MACE-MPA-0 (machine-learned potential) gives Al6SbP2As3 (space group Cm) a cell volume per atom of 23.3 A^3/atom.

PBE+D3(BJ) predicts that the point defect Cl_S (site 2 of 3) in Hf2S6Zr (space group P-3m1) (1 in 24) has a unit cell dimension a of 3.601 angstrom, a unit cell dimension c of 17.30 angstrom, an average distance from the impurity site to the 3 nearest atoms of 2.646 angstrom and a change in average atomic volume of -0.154 %.

MACE-MPA-0 (machine-learned potential) gives the point defect v_P^× in boron phosphide (space group P6_3/mmc) (48-atom cell, P-rich) (remark: doubtful: it includes the strain energy of another functional's geometry) an E_f of 6.25 eV.

PBEsol gives Al3Hf3Nb2 (space group P6_3/mcm) a unit cell dimension a of 8.023 angstrom and a unit cell dimension c of 5.289 angstrom.

PBEsol predicts that a neutral Sn-on-Ge antisite (site 3 of 3) in Sn2Si3Ge5 (space group Cm) (30-atom cell) has an average outward displacement of the defect's nearest neighbors of 0.135 angstrom and a max. displacement of host atoms of 0.144 angstrom.

HSE06+D4 predicts that ordered AlP0.5As0.5 (space group Cm) has a computed minimum direct energy gap of 2.444 eV.

PBE predicts that the point defect Fe_Sn in ordered Sn0.5Ge0.5Se2 (space group I-4) (1 in 5) has a substitution energy of 1.30 eV.

PBE predicts that lead(II) telluride(110) surface (space group Fm-3m) (9.0 Å film) (remark: doubtful: it includes the strain energy of another functional's geometry) has a surface energy per unit area of 0.22 J/m².

r²SCAN predicts that As substituting for S in a sheet of WS2 (7.14% As) has a WF of 5.96 eV.

PBEsol gives HfO4W(010) surface (space group Pmmm) (10.3 Å film) a surface energy per unit area of 1.19 J/m².

r²SCAN gives polar orthorhombic zirconium oxide(100) surface (5.3 Å film) an ionization energy of 7.62 eV.

GLLB-SC predicts that ordered W0.5Mo0.5Te2 (space group C2/m) (remark: doubtful) has a reciprocal of the direction-averaged inverse hole effective mass of 0.582 m_e.

PBEsol predicts that Au4V (space group I4/m) has a cell volume per atom of 16.6 A^3/atom.

SevenNet-l3i5 (machine-learned potential) gives ordered Mg2.5Zn0.5Al (space group Amm2) an arithmetic mean of the Voigt and Reuss shear moduli of 8.71 GPa, a VRH Young's modulus of 24.53 GPa, a highest Gamma-point phonon wavenumber of the calculated cell of 246.1 1/cm, a formation energy referenced to the Amm2 phases of Mg5Al3 and Mg5Zn3 of -0.687 meV atom⁻¹, a νH of 0.409 and a polycrystalline longitudinal sound velocity of 4.741 km/s.

SevenNet-l3i5 (machine-learned potential) gives the (111) surface of LaIn3 (space group Pm-3m) (8.2 Å film) a surface energy per unit area of 0.46 J/m².

PBEsol predicts that CrB-type GeY(100) surface (8.6 Å film) has a computed electronic band gap of 0.00 eV. In the lab, bulk GeY (Cmcm) shows a band gap of 0 eV (metallic, no gap).

r2SCAN+D3(BJ) gives gallium-I(010) surface (15.3 Å film) (remark: doubtful: it includes the strain energy of another functional's geometry) a surface energy per unit area of 1.34 J/m². When Ga (Cmce) is measured, the mean surface energy is 0.767 J/m² (283 to 293 K).

HSE06@PBE gives the point defect O_i^× in GeIn2O7Si (space group Cm) (33-atom cell) a computed maximum gap around the Fermi energy of 3.990 eV and a computed E_LUMO − E_HOMO of 3.990 eV.

PBEsol gives GaIn2P3 (space group I-4m2) (under -1% of biaxial strain in the (001) plane (on the ordered crystal's own axes)) a unit cell dimension a of 4.005 angstrom and a unit cell dimension c of 17.44 angstrom.

MACE-MPA-0 (machine-learned potential) gives Zn substituting for Al (site 2 of 3) in Mg5Al3 (space group Amm2) (1 in 24) a substitution energy of -0.09 eV.

PBE predicts that CGeSi2 (space group R3m) has a cell volume per atom of 15.5 A^3/atom.

PBEsol gives Pb3SSe2 (space group Immm) a cell volume per atom of 27.4 A^3/atom.

MACE-MPA-0+D3(BJ) (machine-learned potential) gives S4Se2Sn3 (space group P-1) a cell volume per atom of 23.2 A^3/atom.

PBE predicts that CHfMo (space group P3m1) has a density of states within about 0.2 eV of the Fermi energy of 0.651 states/eV per atom, a mean magnitude of the group velocity on the Fermi surface of 2.105 10⁵ m/s, an arithmetic mean of the Voigt and Reuss shear moduli of 59.15 GPa, a VRH Young's modulus of 162.2 GPa, an elastic tensor component C11 of 373.5 GPa and an elastic tensor component C12 of 138.5 GPa.